First-principles data

product state of O-H* + MoO2Br2 → O-MoO2Br* + HBr on hydroxylated monoclinic ZrO2(-111) (4.5 bridging OH nm⁻²), H2 adsorbed, in-plane cell area 1.33 nm²
functional: r2SCAN+rVV10
shortest distance from the molecule's H to the surface's Zr: 2.56 Å
net Bader charge of the adsorbed molecule: 0.01 e